Formula; Space group; Theory; Remark; Result
monoclinic Cd2Zn2Se3Te; Pm; r²SCAN; doubtful; "mean electronic relative permittivity 6.897; long-wavelength refractive index (mean over directions) 2.626"
TaTi3Si4; Pm; GGA-PBEsol; -; elastic Debye temperature 560.1 K